crystal & case & functional & remark & NQCC C_Q for ¹⁷O [MHz] \\
\hline
a-InGaZnO$_4$ cooled at a rate of 270 × 10¹² K/s & O atom (bonded to 1 In, 1 Ga and 2 Zn; 3.10 Å from the defect) at an O vacancy holding two H (charge 0; as two H on metals; the missing O was bonded to 1 In, 1 Ga and 2 Zn; nearest metals Ga at 1.9 Å, Zn at 2.1 Å, Zn at 3.1 Å, In at 3.3 Å and In at 3.4 Å) & HSE06 on r2SCAN geometries & such values missed their lab check; a learned potential made the glass; includes a lasting rearrangement of the glass & 2.63 \\